Computed values

Ca3SbBr3 (Pm-3m) by r2SCAN+D3(BJ) => volume 32 Å³ per atom
intermetallic LiZrPtGa (F-43m), +4.5% biaxial strain in the (001) plane by PBEsol => volume 16 Å³ per atom
Bi3AsSe6 (R3m) by SevenNet-0+D3(BJ) (machine-learned potential) => volume 27 Å³ per atom
Si6SnC2Ge3 (Fmm2) by HSE12s => volume 18 Å³ per atom
TiVC2 (P4/mmm) by r²SCAN => volume 10 Å³ per atom
CsKSb2SSe3 (P1) by GAM => volume 40 Å³ per atom
Ag2CdSiSSe3 (Cm), +2% biaxial strain in the (001) plane by PBEsol => volume 24 Å³ per atom
AlBr2I (P-1), at 2 GPa by rVV10 => volume 31 Å³ per atom
Pb5S4Te (R-3m), -1% biaxial strain in the (11-20) plane by HSE06 => volume 28 Å³ per atom
Ca4AsSeSCl (I-4m2) by MACE-MPA-0 (machine-learned potential) => volume 26 Å³ per atom
YRa2PO6 (Fm-3m) by BEEF-vdW => volume 14 Å³ per atom
intermetallic Ni7Al (I4/mmm), -0.75% biaxial strain in the (100) plane by PBEsol => volume 11 Å³ per atom
zinc copper oxide (ZnCu3O4) (Pm-3m) by vdW-DF-C09 => volume 9 Å³ per atom
delta-Ni2Al3, -3% uniaxial strain along [11-20] by mBEEF => volume 13 Å³ per atom
Zn4La2SrBaSi4 (C2/m) by HSE06 => volume 24 Å³ per atom
lithium indium gallium selenide (Li2InGaSe4) (I-42m) by LDA => volume 23 Å³ per atom